Task: estimate the PET-MAD-S 1.6 (machine-learned potential) result for YIn7P8 (space group Fmmm) (close pair).
Answer: binding energy Eb of the defect pair (negative for attraction) -0.138 eV

Q: What does PET-OMAD-S (machine-learned potential) give for NbV3Mo2Al2 (space group C2, monoclinic)?
A: The formation energy is -0.19 eV per atom.

Task: estimate the HSE06 result for a neutral Cu vacancy (site 4 of 5) in LaCu10In (space group Pmmm) (24-atom cell, from the pure elements) (remark: doubtful: it includes the strain energy of another functional's geometry).
Answer: E_f 0.45 eV

Q: What does PBE0 give for the neutral F_i defect in Ga3Al2BAs6 (space group P3m1, trigonal) (48-atom simulation cell) (remark: doubtful: a missing or small moment may come from starting with too little spin, or none)?
A: The calculated largest energy gap near the Fermi level is 0.248 eV, the calculated E_gap (HOMO-LUMO) is 0.000 eV, the total spin magnetic moment of the cell is 0.000 μ_B and the maximum local spin moment is 0.000 μ_B.

Task: estimate the PBEsol result for Ti2TaSb (space group P4/mmm).
Answer: lowest ω_opt(Γ) (< 0 if imaginary) 125.5 cm^-1

Task: estimate the SG4 result for the Re_Ta defect in hexagonal tantalum disilicide (1/18 substitution) (remark: doubtful: it includes the strain energy of another functional's geometry).
Answer: energy of substitution 0.80 eV

Task: estimate the B1WC result for the Co_Mo defect in tetragonal strontium molybdate (x_Co = 25%) (remark: doubtful: the run may have ended in a false, metastable or unconverged electronic or spin state).
Answer: calculated largest energy gap near the Fermi level 1.920 eV, calculated E_gap (HOMO-LUMO) 1.920 eV, total spin magnetic moment of the cell 2.998 μ_B and maximum local spin moment 1.621 μ_B

Q: What does HISS give for the (100) surface of β-zirconium monosilicide (space group Cmcm, orthorhombic) (7.5 Å thick) (remark: doubtful: it includes the strain energy of another functional's geometry)?
A: The E_surf is 2.59 J/m2.

Task: estimate the HSE06+D3(BJ) result for a sheet of Ta3WSe8 (space group Cm) (2 layers).
Answer: calculated band gap 0.00 eV

Q: What does r2SCAN give for the neutral V_Al defect (site 2 of 4) in TiTaPt2Al4 (space group Pmm2, orthorhombic) (32-atom simulation cell)?
A: The mean radial displacement of the defect's first coordination shell (positive outward) is -0.035 Å and the maximum host-atom displacement is 0.065 Å.

Q: What does r2SCAN give for the (100) surface of SrZn2Ge2 (space group P4/nmm, tetragonal) (6.5 Å thick)?
A: The E_surf is 0.83 J/m2.

Task: estimate the MACE-MPA-0 (machine-learned potential) result for Mg2YCu2Ge2 (space group R-3m, rhombohedral).
Answer: compression modulus 70 GPa

Task: estimate the PBEsol result for the (110) surface of Ba2Ir3O8 (space group C2/m, monoclinic) (5.6 Å thick).
Answer: E_surf 0.73 J/m2

Task: estimate the r²SCAN+rVV10 result for Fe15GaGe4 (space group P4/mmm, tetragonal) (remark: doubtful: it includes the strain energy of another functional's geometry).
Answer: formation energy -0.10 eV per atom

Task: estimate the r²SCAN+rVV10 result for a sheet of TiMoSeTe3 (space group C2/m, monoclinic) (number of layers: 1).
Answer: density of states within about 0.2 eV of the Fermi energy 0.549 states/eV per atom

Task: estimate the HISS result for the (100) surface of KP (space group P212121) (15.0 Å film).
Answer: E_vac − E_CBM 2.51 eV

Q: What does PBEsol give for a neutral O interstitial in MnCu4Sn (space group Cm) (36-atom cell, from the pure elements)?
A: The E_f is -0.61 eV.

Q: What does TASK give for Cs4Au2AsP (space group Amm2, orthorhombic)?
A: The hole effective mass mh* harmonically averaged over directions is 1.130 m₀.

Q: What does r2SCAN give for the (010) surface of Fe4ZnGa (space group C2/m, monoclinic) (4.0 Å thick)?
A: The E_surf is 1.97 J/m2.

Task: estimate the r2SCAN result for VNbO4 (space group C2/m).
Answer: maximum local spin moment 1.792 μ_B

Q: What does HSE06 give for CsKZnSn (space group Ama2, orthorhombic)?
A: The electron effective mass is 0.63 m₀.

Task: estimate the PBEsol result for Cd2HgSSe2 (space group P3m1) (remark: without LO-TO splitting).
Answer: maximum zone-center phonon frequency (no LO-TO splitting) 254 cm^-1

Q: What does r2SCAN give for a neutral Pt-on-Ag antisite in PtPd2Ag3 (space group P-3m1) (36-atom cell, from the pure elements)?
A: The E_f is 0.16 eV.

In the lab, undoped InP (F-43m) shows a band gap of 1.35 eV (300 K).
Task: estimate the DD-PBE0 result for the Ni_In defect in zinc-blende indium(III) phosphide (1/16 substitution) (remark: doubtful: the moment doesn't fit the electron count, so bands are partly filled on this k-mesh).
Answer: calculated largest energy gap near the Fermi level 0.361 eV, calculated E_gap (HOMO-LUMO) 0.000 eV, total spin magnetic moment of the cell 0.750 μ_B and maximum local spin moment 0.584 μ_B

Task: estimate the r²SCAN+SOC result for the Cd_Ag defect in SrLa2Ag2Al7 (space group C2/m, monoclinic) (1/6 substitution).
Answer: density of states within about 0.4 eV of the Fermi energy 0.388 states/eV per atom

Q: What does PBEsol give for the (11-20) surface of Ba2Rh2Zn (space group R-3m) (8.9 Å film)?
A: The density of states within about 0.2 eV of the Fermi energy is 0.656 states/eV per atom.

Q: What does BEEF-vdW give for Nb5WPtAl (space group Pmm2)?
A: The calculated band gap is 0.00 eV.

Q: What does WC give for the (010) surface of InGeTe3 (space group P21/m) (8.5 Å film)?
A: The density of states within about 0.2 eV of the Fermi energy is 0.464 states/eV per atom.

Task: estimate the PBEsol result for the (001) surface of CaMg2Cu2 (space group C2/m) (10.0 Å film).
Answer: E_surf 0.92 J/m2

Q: What does SevenNet-0 (machine-learned potential) give for the (100) surface of Ce2Pd2Cd (space group P4/mbm, tetragonal) (11.5 Å thick)?
A: The E_surf is 0.86 J/m2.

Task: estimate the PBEsol result for the (010) surface of GaAlPSb (space group Cm, monoclinic) (8.2 Å thick).
Answer: ionisation energy 4.92 eV

Q: What does HSE12s give for the (101) surface of LaRhAsF (space group P4/nmm) (10.9 Å film) (remark: doubtful: it includes the strain energy of another functional's geometry)?
A: The E_surf is 1.07 J/m2.